Simulation summary

Formula	Symmetry	System	Method	Remark	Result	observed
GeSb2Se4	-	sheet, +2.4% biaxial strain in its plane	rev-vdW-DF2	-	mean distance to the nearest neighbour 2.806 Å; height between the outermost atoms 10.28 Å; shortest distance from Se to its first shell of neighbours 2.668 Å; longest distance from Se to its first shell of neighbours 3.022 Å	-
MoSeTe	Pm	-	rev-vdW-DF2	-	energy of formation -0.45 eV per atom	-
antifluorite Li2Te	Fm-3m	-4.5% uniaxial strain along [001]	DFT (PBE)	-	static permittivity 8.5	-
GeSSe	-	sheet	PET-MAD-S 1.6 (machine-learned potential)	-	lowest optical phonon at the zone centre (negative if imaginary) 90.96 cm⁻¹	-
In4PN3	No. 215	-	PBE+D3	doubtful	Vickers hardness (empirical estimate) 5.757 GPa; longitudinal speed of sound in a polycrystal 4.958 km/s; transverse speed of sound in a polycrystal 2.522 km/s; elastic Debye temperature 318.6 K	-
NiCuO4	-	atomically thin sheet, in-plane strain: +2%, biaxial	PBE+U	doubtful: so small a gap may close between the k-points	theoretical band gap 0.04 eV	-
thortveitite-type cadmium pyroarsenate	-	(001) plane strained biaxially by +1.5%, remaining dimensions unchanged	PET-MAD-S 1.6 (machine-learned potential)	-	energy relative to the unstrained cell 4.295 meV/atom; mean in-plane stress, positive in tension 3.240 GPa	-
LiAlSe2	R-3m	-	DFT-LDA	-	lowest optical phonon at the zone centre (negative if imaginary) 111.2 cm⁻¹	-
Zr2TiN3	I4/mmm	-	revTPSS	-	density of states within about 0.2 eV of the Fermi level 0.375 states/eV per atom	-
SnSiO4	Cc	-1.2% uniaxial strain along [010]	r2SCAN meta-GGA	-	volume 16.1 Å³ per atom	-
CdZn2Se3	P3m1	-	DFT (PBEsol)	-	shear modulus (Hill average) 22.49 GPa; Young's modulus (Hill average) 59.95 GPa; elastic constant C11 93.14 GPa; elastic constant C12 42.65 GPa; elastic constant C13 39.58 GPa	-
Co3Nb3Ge2Si	No. 189	(10-10) plane strained biaxially by -2%	DFT (PBEsol)	-	net moment 0.11 μB per atom	-
Cu2Sb	P4/nmm	-	r2SCAN meta-GGA	-	density of states within about 0.2 eV of the Fermi level 0.271 states/eV per atom	-
Ta3SbO10	P4mm	at 3 GPa	DFT (PBE)	-	volume 18.6 Å³ per atom	-
ordered Mg0.5Cd0.5Cl2	-	atomically thin sheet	PBE+D3(BJ)	doubtful	lowest optical phonon at the zone centre (negative if imaginary) 101.5 cm⁻¹	-
A15 CoV3	-	-	WC	doubtful	density of states within about 0.2 eV of the Fermi level 0.758 states/eV per atom	-
W3NbO8	No. 8	-	DFT (PBEsol)	-	energy of formation -2.01 eV per atom	-
B1 indium nitride	-	same cell size and shape as HfN	DFT (PBEsol)	-	mean distance to the nearest neighbour 2.245 Å; mean distance from the In site to its 6 nearest neighbours 2.245 Å	-
lithium zirconium nitride	No. 164	-	GLLB-SC	-	theoretical smallest direct gap 4.075 eV	-
Ni4YGd3Sb4	No. 215	under an applied pressure of 12 GPa	r2SCAN meta-GGA	-	hole mass (harmonic mean over directions) 0.235 m_e; largest spin moment on one atom 6.994 μB	-
WMoS4	-	sheet	DFT (PBE)	-	theoretical smallest direct gap 1.697 eV	-
Mn3Ge	No. 221	-	DFT-LDA	-	net moment 1.20 μB per atom	Mn3Ge (D0_22, I4/mmm): saturation moment per atom = 0.23 μB (298 K, composition Mn3.4Ge)
CdTi2Si	No. 123	-	DFT (PBEsol)	-	volume 16.0 Å³ per atom	-
ordered Si0.5Ge0.25Sn0.25	No. 156	ε_[11-20] = +3%, uniaxial	DFT (PBE)	-	density of states within about 0.2 eV of the Fermi level 0.064 states/eV per atom	-